DFT results

Mg4BeSi10O25 (space group Cmme)
functional: r2SCAN
remark: without LO-TO splitting
maximum zone-center phonon frequency (no LO-TO splitting): 1241 1/cm

hexagonal C1 Cr2 Os7 (space group P-6m2)
functional: r2SCAN
net magnetization: 0.00 μB per atom